Computed values

| Crystal | Symmetry | observed | Theory | Calculated bandgap [eV] |
|---|---|---|---|---|
| barium metatantalate | Pbam | BaTa2O6 (orthorhombic): band gap = 4.1 eV | HSE | 4.5 |
| V4O3F9 | P1 | - | r2SCAN+U | 1.4 |
| Pd4Sn3Si | Pm | - | HSE | 0.0 |
| LaSbO3 | P21/m | - | r2SCAN+rVV10 | 1.8 |
| AcZnTaO5 | C2/c | - | r²SCAN | 4.0 |
| NiAs-type magnesium telluride | P63/mmc | MgTe (phase not stated): band gap = 3.49 eV | HSE | 1.5 |
| KCeCdBr6 | P-31c | - | HSE | 4.2 |
| Li2CrTi2S6 | C2/m | - | HSE | 1.1 |
| Ca5Ga9 | Cmcm | - | r²SCAN | 0.0 |
| C7H5CdN3S2 | P21/c | - | r2SCAN+rVV10 | 3.5 |
| Li2Tl2NpTe4 | C2/m | - | HSE | 1.3 |
| RbMnZrSe3 | Cmcm | - | HSE | 0.0 |
| MoAs2O7 | P21/c | - | r2SCAN+U+rVV10 | 3.0 |
| Zr5CAs3 | P63/mcm | - | r²SCAN | 0.0 |
| Rb2LiGaBr6 | Fm-3m | - | HSE | 2.4 |
| CrV2O6 | P42/mnm | - | HSE | 0.4 |
| CuF2 | C2/m | - | HSE | 4.0 |
| CsLiTlBr3 | P21/m | - | HSE | 4.4 |
| calcium tellurite | P21/c | - | HSE | 4.4 |
| Sr2Zr3O8 | C2/m | - | GW (G₀W₀@r2SCAN) | 6.3 |
| ZrRhSi | P-62m | ZrRhSi (Co2P type, Pnma): band gap = 0 eV (a metal, no gap) | r²SCAN | 0.0 |
| C18H16N4Pt | C2/c | - | HSE | 3.7 |
| K3TlIn2Br6 | C2/m | - | r2SCAN+rVV10 | 3.0 |
| La2MgCoSn | P4/mmm | - | r²SCAN | 0.0 |